{"formula": "orthorhombic Rb2MnCrS4", "sg": "No. 70", "case": "temp. 300 K", "xc": "r²SCAN+rVV10", "median heat-carrier MFP [nm]": 4.6, "median group velocity of heat-carrying phonons [km s⁻¹]": 1.8, "median relaxation time of heat-carrying phonons [ps]": 2.3}
{"formula": "orthorhombic Ca2NbWN5", "sg": "No. 36", "case": "temp. 600 K", "xc": "DFT (r2SCAN)", "median heat-carrier MFP [nm]": 6.9, "median group velocity of heat-carrying phonons [km s⁻¹]": 2.6, "median relaxation time of heat-carrying phonons [ps]": 2.7}
{"formula": "monoclinic CrVS3", "sg": "No. 11", "case": "temp. 300 K", "xc": "DFT (r2SCAN)", "median heat-carrier MFP [nm]": 62, "median group velocity of heat-carrying phonons [km s⁻¹]": 3.2, "median relaxation time of heat-carrying phonons [ps]": 18}
{"formula": "rock-salt PbPo", "case": "temp. 300 K", "xc": "r²SCAN+rVV10", "median heat-carrier MFP [nm]": 5.5, "median group velocity of heat-carrying phonons [km s⁻¹]": 1.6, "median relaxation time of heat-carrying phonons [ps]": 3.1}